Computed values

Calculations on the 102 O atoms in amorphous In-Ga-Zn oxide (In:Ga:Zn = 3:2:1) (defect-free, quenched sample 6) with r²SCAN (remark: such values missed their lab check; a learned potential made the glass) yield an absolute oxygen-17 quadrupolar coupling C_Q averaged over all oxygen atoms of 3.93 MHz, an average magnitude of C_Q(¹⁷O) for the 56 O atoms bonded to 3 metals of 5.04 MHz and an average magnitude of C_Q(¹⁷O) for the 44 O atoms bonded to 4 metals of 2.61 MHz.